DFT results

| Compound | Symmetry | Case | Theory | Remark | Result | experimental value |
|---|---|---|---|---|---|---|
| BrCo2La2 | No. 187 | - | DFT (r2SCAN) | the magnetic order is undecided | largest atomic moment 1.71 μB; magnetisation 0.24 T; size of the spin polarisation at Fermi level 41 %; lead of parallel spins over the best other order 3 meV per magnetic atom | - |
| cubic thallium manganese chloride | - | transition: Néel | r2SCAN linear response, Monte Carlo | - | Néel temperature by linear response 144 K | TlMnCl3 (phase not stated): Néel temperature 118 K (weakly ferromagnetic at 108 K) |
| BeF6K6MoO4 | No. 160 | - | DFT (r2SCAN) | - | net magnetic moment 0.0 μB per atom | - |
| V2SiO4 | Fd-3m | - | DFT (r2SCAN) | - | density 4.66 g/cm³; energy above competing phases -16 meV/atom; cohesive energy 6.25 eV/atom | - |
| OPYZn | No. 166 | - | DFT (r2SCAN) | - | formation energy -2.1 eV per atom | - |
| cubic iron(III) fluoride | No. 221 | - | r2SCAN+U | - | formation energy -2.6 eV per atom | FeF3 (R-3c): formation enthalpy -2.7007 eV/atom (298 K) |
| AsCr2NdO | No. 141 | - | DFT (r2SCAN) | - | strain at the best match to Fe(001) that keeps its symmetry 2.5 %; smallest cell that fits Fe(001) within 2% 139 Å²; strain at the best simple match to Fe(001) that keeps its symmetry 2.5 %; strain at the best simple match to Fe(001) 2.5 % | - |
| MnAl (manganese aluminum) | No. 62 | - | DFT (r2SCAN) | - | largest atomic moment 3.24 μB; size of the spin polarisation at Fermi level 28 % | MnAl (τ, P4/mmm): ordered moment 1.94 μB (for Mn) |